First-principles data

1. bare W(110), reaction [C2H5O]* + Hf(MeCp)2Me(OMe) → Me* + [C2H5O]Hf(MeCp)2(OMe) (Hf(MeCp)2Me(OMe) = methoxo(methyl)bis(methylcyclopentadienyl)hafnium) at a full inhibitor layer of ethanol (bound by EtOH → C2H5O* + ½ H2; 6.7 per nm²), 1.48 nm² cell, gas at 10 Pa: transition-state theory on rev-vdW-DF2//r2SCAN+rVV10 (remark: not checked against measurements; a higher saddle may lie on the way; an inhibitor lifts off the surface, over an unknown barrier; from a constrained structure, not a true saddle; includes a rearrangement of the surface; the separated products may be too high; the top may be a constrained point on the way into the layer; with estimated vibrations) log10 of the net rate per site in s⁻¹, ignoring competing reactions (150 °C) -32.1, log10 of the net rate per site in s⁻¹, ignoring competing reactions (250 °C) -27.0, log10 of the net rate per site in s⁻¹, ignoring competing reactions (350 °C) -23.5